Simulation summary

At the r²SCAN (VASP) level, nickel on an aluminum site at a coherent twin boundary (CTB) on (111) in scandium trialuminide in Pm-3m (a mirror twin, relative to its site in the bulk) (remark: not checked against measurements) shows a site energy ΔE with a coordination shell of 8 Al and 4 Sc, 0.0 Å from the central plane of the planar defect of -0.170 eV, a site energy ΔE with a coordination shell of 8 Al and 4 Sc, 2.3 Å from the central plane of the planar defect of 0.048 eV and a site energy ΔE with a coordination shell of 8 Al and 4 Sc, 4.7 Å from the central plane of the planar defect of 0.001 eV.
At the r²SCAN (VASP) level, boron on an indium site at a coherent twin boundary (CTB) on (111) in indium phosphide in F-43m (a rotation twin, charge 0, relative to its site in the bulk) (remark: not checked against measurements; a relaxation didn't converge) shows an E_site (hexagonal stacking, 1.3 Å from the fault midplane toward the anion face) of 0.054 eV, an E_site at d = 2.1 Å from the fault center (cation-face side, cubic layer) of -0.017 eV, a site energy at 4.7 Å from the fault center toward the anion face (cubic stacking) of 0.010 eV and an E_site at d = 5.6 Å from the fault center (cation-face side, cubic layer) of -0.001 eV.
According to DFT (PBEsol), the Si solute atom at the (110) surface of tungsten in Im-3m (unreconstructed, with the step along [1-11], on the vicinal (5 4 -1) surface with terraces 11.6 Å wide, one Si per 8.2 Å of step, relative to Si in place of a top-layer W atom in the terrace's middle) (remark: not checked against measurements) has a relative energy of the solute on a step-edge W lattice site of -0.39 eV, a relative energy of the solute on a first-layer W lattice site at the base of the step of 1.09 eV, an energy of the adatom site at the step, with the extra W atom at its bulk chemical potential of -0.28 eV and a site energy as a terrace adatom (extra W atom referenced to the bulk) of 0.39 eV.